[r2SCAN+rVV10 with HSE06 band edges] Ga(010)/1L-WSe2 junction (remark: this method failed a lab check: a barrier's change between two contacts, against spectra): Schottky barrier height for electrons = 0.817 eV, Schottky barrier height for holes = 0.932 eV
[r2SCAN+rVV10 with HSE06 band edges] R-3m B13C2(01-12) on P21/c Sr2B2O5(100) (remark: this method failed a lab check: a barrier's change between two metals on one substrate): Schottky barrier height for electrons = 2.12 eV, Schottky barrier height for holes = 4.05 eV
[r2SCAN+rVV10 with HSE06 band edges] Im-3m Mo(100) on P42/mnm ZnF2(100) (remark: this method failed a lab check: a barrier's change between two metals on one substrate): Schottky barrier height for electrons = 1.24 eV, Schottky barrier height for holes = 4.92 eV
[r2SCAN+rVV10 with HSE06 band edges] orthorhombic Hf3AlN(001)/orthorhombic Sr3P4(110) contact (remark: this method failed a lab check: a barrier's change between two metals on one substrate): Schottky barrier height for electrons = 0.244 eV, Schottky barrier height for holes = 1.26 eV
[r2SCAN+rVV10 with HSE06 band edges] fcc Pt(100)/tetragonal ZnP2(001) contact (remark: this method failed a lab check: a barrier's change between two metals on one substrate): Schottky barrier height for electrons = 0.956 eV, Schottky barrier height for holes = 1.17 eV
[r2SCAN with HSE06 band edges] Mn5Si3/Si(111): Schottky barrier height for electrons = 0.606 eV, Schottky barrier height for holes = 0.513 eV
[r2SCAN with HSE06 band edges] Ga/InGaP2(110) (remark: this method failed a lab check: a barrier's change between two contacts on one III–V crystal; this method failed a lab check: a barrier's change between two nitrides or other such compounds on Si or Ge): Schottky barrier height for electrons = 0.977 eV, Schottky barrier height for holes = 0.756 eV
[r2SCAN+rVV10 with HSE06 band edges] Os(10-10)/1L-PtSe2 junction (remark: the sheet didn't stay whole; this method failed a lab check: a barrier's change between two contacts, against spectra): Schottky barrier height for electrons = 1.30 eV, Schottky barrier height for holes = 0.439 eV
[r2SCAN+rVV10 with HSE06 band edges] film of Ir(001) on delafossite-type CuAlO2(01−12): Schottky barrier height for electrons = 2.24 eV
[r2SCAN+rVV10 with HSE06 band edges] tetragonal W5Si3(100)/α-CdP2(010) contact (remark: this method failed a lab check: a barrier's change between two metals on one substrate): Schottky barrier height for electrons = 1.03 eV, Schottky barrier height for holes = 1.09 eV
[r2SCAN+rVV10 with HSE06 band edges] Zn(0001)/1L-PtTe2 junction (remark: this method failed a lab check: a barrier's change between two contacts, against spectra): Schottky barrier height for electrons = 0.574 eV, Schottky barrier height for holes = 0.0770 eV
[r2SCAN+rVV10 with HSE06 band edges] Hf(0001)/1L-WSe2 junction (remark: this method failed a lab check: a barrier's change between two contacts, against spectra): Schottky barrier height for electrons = 0.737 eV, Schottky barrier height for holes = 1.01 eV
[r2SCAN with HSE06 band edges] Ga/GaP(110) (remark: this method failed a lab check: a barrier's change between two contacts on one III–V crystal; this method failed a lab check: a barrier's change between two nitrides or other such compounds on Si or Ge): Schottky barrier height for electrons = 1.44 eV, Schottky barrier height for holes = 0.797 eV
[r2SCAN+rVV10 with HSE06 band edges] cubic DyH2(111)/cubic Si(110) contact, fit 2 (remark: this method failed a lab check: a barrier's change between two metals on one substrate; 4f levels left out): Schottky barrier height for electrons = 0.749 eV, Schottky barrier height for holes = 0.367 eV
[r2SCAN+rVV10 with HSE06 band edges] tetragonal MoO2(101)/rhombohedral Al4C3(0001) contact (remark: this method failed a lab check: a barrier's change between two metals on one substrate): Schottky barrier height for electrons = 1.32 eV, Schottky barrier height for holes = 0.823 eV
[r2SCAN+rVV10 with HSE06 band edges] fcc Au(110)/orthorhombic Sr2In2O5(100) contact, fit 2 (remark: this method failed a lab check: a barrier's change between two metals on one substrate): Schottky barrier height for electrons = 1.71 eV, Schottky barrier height for holes = 0.588 eV